Calculated properties

| crystal | symmetry | functional | remark | ΔEf [eV per atom] |
|---|---|---|---|---|
| Hf3WC4 (hafnium tungsten carbide) | Pm-3m, no. 221 | LAK | - | -0.73 |
| SnCdTe2 (tin cadmium telluride) | P3m1, no. 156 | DFT (r2SCAN) | doubtful: it includes the strain energy of another functional's geometry | -0.25 |
| HfAgGe | P-6m2 | RPA@r²SCAN | - | -0.15 |
| AlInGaBAs4 | Pm, no. 6 | DFT (r2SCAN) | - | -0.24 |
| Zr-In compound Zr5In | Cmmm, no. 65 | hybrid DFT (HSE06) | - | -0.15 |
| Ba2InAl3 | Cm | DFT (PBEsol) | - | -0.33 |
| V2SiGe | P21, no. 4 | hybrid DFT (HSE06) | - | -0.41 |
| Pb4Zn2Se5Te | P-3m1, no. 164 | hybrid DFT (HSE06) | doubtful: it includes the strain energy of another functional's geometry | -0.51 |
| Zr4GeSi | I422, no. 97 | hybrid DFT (HSE06) | - | -0.86 |
| Y2IrSi (yttrium iridium silicide) | Amm2, no. 38 | DFT (r2SCAN) | - | -0.95 |
| BNbO4 | F-43m, no. 216 | DFT (LDA) | doubtful: it includes the strain energy of another functional's geometry | -2.69 |
| Hf3ZrSe5Te3 | P3m1, no. 156 | DFT (LDA) | doubtful: it includes the strain energy of another functional's geometry | -1.13 |